DFT results

Compound; Case; Functional; Remark; Stable charge with the Fermi level at the VBM of amorphous In2O3 [e]; Stable charge with the Fermi level at the CBM of amorphous In2O3 [e]
defect complex of an oxygen vacancy and an added sulfur atom near the a-HfO2/a-In2O3 heterointerface; 5.4 Å deep in a-HfO2, measured from interface 1; HISS; "one site in one model; shallow levels aren't counted; the defect moves or rebonds away from this site; includes a wider rearrangement of the stack; a more oxidized form may be more stable; its depth differs with its charge"; 6; 0.00